ZnV2O6 (Pbcn), interstitial O
functional: r2SCAN with HSE06 band edges
remark: further charges may be stable
PL FWHM (300 K, electron capture, initial charge +1): 0.66 eV

BiInO3 (Pna21), O vacancy, site 4a at 0.17 0.16 0.23
functional: r2SCAN with HSE06 band edges
remark: further charges may be stable
full width at half maximum of the emission band at 300 K for hole capture at charge 0: 0.56 eV

scandium tantalate (ScTaO4) (Pnc2, #30), Sc antisite on the Ta site
functional: r2SCAN with HSE06 band edges
PL FWHM (300 K, electron capture, initial charge -1): 0.67 eV

barium strontium tungsten oxide (Ba2SrWO6) (C2/m, #12), F-for-O substitution, Wyck. 4i, x/a = 0.28, y/b = 0, z/c = 0.21
functional: r2SCAN with HSE06 band edges
remark: further charges may be stable
full width at half maximum of the emission band at 300 K for hole capture at charge 0: 0.68 eV

magnesium palladium platinum oxide (MgPd2PtO6) (Cmmm, #65), vacant O site, Wyckoff site 8p, x = 0.21, y = 0.37, z = 0
functional: r2SCAN with HSE06 band edges
PL FWHM (300 K, electron capture, initial charge 0): 0.20 eV

α-strontium phosphate, S-for-O substitution, Wyckoff site 6c, atomic coordinates 0, 0, 0.33
functional: r2SCAN with HSE06 band edges
PL FWHM (300 K, electron capture, initial charge +2): 1.13 eV

indium gallium sulfide (InGaS3) (Cmc2_1, #36), Ga antisite on the In site
functional: r2SCAN+rVV10 with HSE06 band edges
PL FWHM (300 K, electron capture, initial charge +1): 0.42 eV

InSiS3 (C2/m), F on S's site, site 4i at 0.31 0 0.11
functional: r2SCAN+rVV10 with HSE06 band edges
full width at half maximum of the emission band at 300 K for hole capture at charge 0: 0.41 eV

3R-tungsten disulfide (R3m, #160), W antisite on the S site, on the 3a site, fractional coordinates 0, 0, 0.42
functional: r2SCAN+rVV10 with HSE06 band edges
remark: further charges may be stable
PL FWHM (300 K, electron capture, initial charge +1): 0.19 eV

Zn2GeSiP4 (I-4), Ge on Zn's site, site 2a at 0 0 0
functional: r2SCAN with HSE06 band edges
remark: further charges may be stable
full width at half maximum of the emission band at 300 K for hole capture at charge +1: 0.28 eV

scandium indium oxide (ScInO3) (R-3, #148), Mg-for-In substitution
functional: r2SCAN with HSE06 band edges
remark: further charges may be stable
PL FWHM (300 K, electron capture, initial charge 0): 0.65 eV

WO3 (P21/c), interstitial Co
functional: r2SCAN with HSE06 band edges
remark: further charges may be stable
PL FWHM (300 K, electron capture, initial charge +3): 0.57 eV

hexagonal perovskite Ba5Ta4O15, native O interstitial
functional: r2SCAN with HSE06 band edges
PL FWHM (300 K, electron capture, initial charge +1): 0.77 eV

WOF4 (I4), F on O's site
functional: r2SCAN+rVV10 with HSE06 band edges
remark: further charges may be stable; Its formation energy is below zero at every Fermi level, so either the crystal takes up this defect in bulk, or a competing phase that would limit it isn't listed
full width at half maximum of the emission band at 300 K for hole capture at charge 0: 0.63 eV

titanium tin oxide (Ti3Sn7O20) (Cmmm, #65), vacant O site, 8o position, fractional coordinates 0.2, 0, 0.3
functional: r2SCAN with HSE06 band edges
remark: further charges may be stable
full width at half maximum of the emission band at 300 K for hole capture at charge 0: 0.63 eV

rubidium gallium chromium oxide (RbGaCr2O8) (C2/m, #12), Si-for-Ga substitution
functional: r2SCAN with HSE06 band edges
remark: further charges may be stable
full width at half maximum of the emission band at 300 K for hole capture at charge 0: 0.63 eV

platinum tetrafluoride (PtF4) (Fdd2, #43), vacant F site, Wyckoff 16b, (x, y, z) = (0.12, 0.09, 0.78)
functional: r2SCAN with HSE06 band edges
remark: further charges may be stable
full width at half maximum of the emission band at 300 K for hole capture at charge -1: 0.37 eV

strontium calcium hafnium oxide (SrCa3Hf4O12) (Pm, #6), Li-for-Sr substitution
functional: r2SCAN with HSE06 band edges
remark: further charges may be stable
PL FWHM (300 K, electron capture, initial charge 0): 0.66 eV

MoO3 (Pna21), Ta on Mo's site
functional: r2SCAN with HSE06 band edges
PL FWHM (300 K, electron capture, initial charge 0): 0.65 eV

SrP2 (P21/c), N on P's site, site 4e at 0.29 0.63 0.93
functional: r2SCAN with HSE06 band edges
full width at half maximum of the emission band at 300 K for hole capture at charge -2: 0.38 eV

gallium selenide (Ga7Se10) (R32, #155), F-for-Se substitution, Wyckoff 9d, x = 0.59, y = 0, z = 0
functional: r2SCAN+rVV10 with HSE06 band edges
remark: further charges may be stable
full width at half maximum of the emission band at 300 K for hole capture at charge -1: 0.44 eV

germanium disulfide (GeS2) (P4_2/nmc, #137), F-for-S substitution
functional: r2SCAN+rVV10 with HSE06 band edges
full width at half maximum of the emission band at 300 K for hole capture at charge -1: 0.41 eV

orthorhombic bismuth sulfide, vacant S site, Wyckoff site 4c, atomic coordinates 0.21, 0.25, 0.31
functional: r2SCAN+rVV10 with HSE06 band edges
remark: further charges may be stable
full width at half maximum of the emission band at 300 K for hole capture at charge 0: 0.46 eV

sapphire (alumina), Zr-for-Al substitution
functional: r2SCAN with HSE06 band edges
full width at half maximum of the emission band at 300 K for hole capture at charge 0: 0.80 eV

chalcopyrite MgSnSb2, O-for-Sb substitution
functional: r2SCAN+rVV10 with HSE06 band edges
PL FWHM (300 K, electron capture, initial charge 0): 0.31 eV

strontium magnesium nickel hydride (SrMgNiH4) (P2_13, #198), vacant H site, on the 4a site, fractional coordinates 0.93, 0.93, 0.93
functional: r2SCAN with HSE06 band edges
remark: further charges may be stable
PL FWHM (300 K, electron capture, initial charge +1): 0.37 eV

Li2CdSnS4 (Pmn21), Sb on Sn's site
functional: r2SCAN with HSE06 band edges
full width at half maximum of the emission band at 300 K for hole capture at charge 0: 0.46 eV

antiperovskite Mg3BiN, Bi antisite on the N site
functional: r2SCAN with HSE06 band edges
PL FWHM (300 K, electron capture, initial charge +1): 0.30 eV

pyrite-type RuS2 (Pa-3), F on S's site
functional: r2SCAN with HSE06 band edges
full width at half maximum of the emission band at 300 K for hole capture at charge 0: 0.24 eV

wurtzite AlN (P63mc), interstitial Co
functional: DFT-HSE06
PL FWHM (300 K, electron capture, initial charge +2): 0.61 eV

As1 Be1 P1 Sn1 (I2_12_12_1, #24), Cr-for-Sn substitution
functional: r2SCAN with HSE06 band edges
remark: further charges may be stable
PL FWHM (300 K, electron capture, initial charge 0): 0.27 eV

TiAs2O7 (C2/c), Ho on Ti's site
functional: r2SCAN with HSE06 band edges
remark: further charges may be stable
PL FWHM (300 K, electron capture, initial charge 0): 0.75 eV